{"formula": "an adlayer of NH on Si-terminated ZrSi2(021) (axes c < a < b)", "case": "0.92 nm² cell", "xc": "optB88-vdW//rev-vdW-DF2", "remark": "not checked against measurements; the surface itself rearranges; at best metastable in rev-vdW-DF2", "mean formation energy per adsorbate at 18.6 per nm², against NH3(g) and H2(g) [eV]": -0.23}